Calculated properties

With RPBE//rev-vdW-DF2, we obtain for MoO2(HBr)(NH2) adsorbed on the Mo/N-terminated (001) surface of β-Mo2N (remark: the same calculation in rev-vdW-DF2 missed its lab check; some starts fell apart, so it may be short-lived) a formation energy referenced to solid Mo and gas-phase HBr, NH3, H2O and H2 of -1.90 eV. Calculations on MoCl5 adsorbed on a full inhibitor layer of aniline (bound by aniline → C6H6N* + ½ H2; 2.0 per nm²), less one molecule per cell, on Co(0001) (clean surface) (1.47 nm² slab cell, gas phase at 10 Pa) with transition-state theory on rev-vdW-DF2//r2SCAN+rVV10 (remark: not checked against measurements; its electronic state is in doubt; with estimated vibrations) yield a log10 of the equilibrium fractional coverage by the intact molecule at 400 °C, ignoring reactions of 0.0.